Calculated properties

## tetragonal BaNbO6PbTi (I4/mmm, No. 139)
PBEsol+DMFT results
largest long-lived d-shell local moment in the paramagnetic state: 0.164 Bohr magnetons
instantaneous d-shell moment (maximum over sites): 1.454 Bohr magnetons
quasiparticle mass enhancement 1/Z: 1.231

## B1 vanadium monocarbide
PBEsol+DMFT results
largest long-lived d-shell local moment in the paramagnetic state: 0.098 Bohr magnetons
instantaneous d-shell moment (maximum over sites): 1.722 Bohr magnetons
quasiparticle mass enhancement 1/Z: 1.177

## trigonal CuO6SrTe (P-31m, No. 162)
PBEsol+DMFT results
largest long-lived d-shell local moment in the paramagnetic state: 0.191 Bohr magnetons
instantaneous d-shell moment (maximum over sites): 0.936 Bohr magnetons
quasiparticle mass enhancement 1/Z: 1.162

## Fe3Sn2 (R-3m), +1% uniaxial strain along [0001]
PBEsol+DMFT results
largest long-lived d-shell local moment in the paramagnetic state: 1.509 Bohr magnetons
instantaneous d-shell moment (maximum over sites): 2.180 Bohr magnetons
quasiparticle mass enhancement 1/Z: 3.702

## rhombohedral ILiNi2O6 (R3, No. 146)
PBEsol+DMFT results
largest long-lived d-shell local moment in the paramagnetic state: 1.892 Bohr magnetons
instantaneous d-shell moment (maximum over sites): 1.924 Bohr magnetons

## monoclinic AuNiS2 (C2/c, No. 15)
PBEsol+DMFT results
largest long-lived d-shell local moment in the paramagnetic state: 0.280 Bohr magnetons
instantaneous d-shell moment (maximum over sites): 1.129 Bohr magnetons
quasiparticle mass enhancement 1/Z: 1.447

## hexagonal MnSb2Ti6 (P-62m, No. 189)
PBEsol+DMFT results
largest long-lived d-shell local moment in the paramagnetic state: 0.340 Bohr magnetons
instantaneous d-shell moment (maximum over sites): 1.979 Bohr magnetons
quasiparticle mass enhancement 1/Z: 1.269

## NiAs-type palladium monotelluride
PBEsol+DMFT results
largest long-lived d-shell local moment in the paramagnetic state: 0.032 Bohr magnetons
instantaneous d-shell moment (maximum over sites): 0.746 Bohr magnetons
quasiparticle mass enhancement 1/Z: 1.032

## tetragonal InPd6V (P4/mmm, No. 123)
PBEsol+DMFT results
largest long-lived d-shell local moment in the paramagnetic state: 1.156 Bohr magnetons
instantaneous d-shell moment (maximum over sites): 2.197 Bohr magnetons
quasiparticle mass enhancement 1/Z: 1.946

## tetragonal Ni7W (I4/mmm, No. 139)
PBEsol+DMFT results
largest long-lived d-shell local moment in the paramagnetic state: 0.258 Bohr magnetons
instantaneous d-shell moment (maximum over sites): 1.043 Bohr magnetons
quasiparticle mass enhancement 1/Z: 1.734

## VCo3 (I4/mmm)
PBEsol+DMFT results
largest long-lived d-shell local moment in the paramagnetic state: 0.488 Bohr magnetons
instantaneous d-shell moment (maximum over sites): 1.873 Bohr magnetons
quasiparticle mass enhancement 1/Z: 1.704

## Ni2Al3 (P-3m1), on the lattice of Rh2Al3
PBEsol+DMFT results
largest long-lived d-shell local moment in the paramagnetic state: 0.025 Bohr magnetons
instantaneous d-shell moment (maximum over sites): 0.968 Bohr magnetons
quasiparticle mass enhancement 1/Z: 1.143